Simulation summary

Q: What does r2SCAN ΔSCF on r2SCAN+rVV10 geometries give for a surface Ge atom (bonded to 3 Ge, and to F of the adsorbate; 0.4 Å below the adsorbate-free surface's top heavy atom; one of 3 alike) beside reacted ClF3 (split into Cl (on Ge) and 3 × F (on Ge)) on unpassivated germanium (100) in the p(2×2) tilted-dimer structure (surface coverage 0.78 nm⁻²) (remark: a 3p hole stands in for the 3d one; other products may be lower)?
A: The binding energy E_b of the germanium 3d5/2 level with respect to the vacuum level of the surface without adsorbates (calibrated to one measured line) is 34.48 eV, the Ge 3d5/2 BE shift from the substrate signal is 0.68 eV, the Ge 3d5/2 XPS shift due to initial-state effects, measured from the substrate's own peak is 0.35 eV and the ΔBE_final(Ge 3d5/2) vs. substrate peak is 0.33 eV.